V₇Rh in Im3̄m, #229 by MACE-MPA-0 (machine-learned potential) (remark: without LO-TO splitting) -> highest zone-center phonon frequency 279 cm-1
BaCaS2 in R-3m, +0.8% biaxial strain in the (0001) plane by GGA-PBEsol -> lowest optical phonon at the zone centre (negative if imaginary) 106.4 cm⁻¹